DFT results

When trigonal TaNb₂Cr₃N₆ (P31m) is calculated with PBEsol, the calculated band gap is 0.00 eV.